{"compound": "pristine W(100)", "system": "one impact of a neutral 15 eV He atom, incident along the normal, on a line that passes 0.42 Å from W at the top and 1.76 Å from W 1.5 Å below the top, slab at 0 K, depths below the host's highest atom, negative above it", "method": "r2SCAN molecular dynamics", "remark": "one trajectory, not a mean", "depth of the projectile (at 0.5 fs) [Å]": -3.47, "depth of the projectile (at 2.9 fs) [Å]": -2.82, "depth of the projectile (at 5.3 fs) [Å]": -2.17, "depth of the projectile (at 7.8 fs) [Å]": -1.52, "depth of the projectile (at 10.5 fs) [Å]": -1.01, "depth of the projectile (at 11.9 fs) [Å]": -1.04}